First-principles data

rev-vdW-DF2 predicts that H4AlInCl10 (P1) has a volume of 23 Å³ per atom.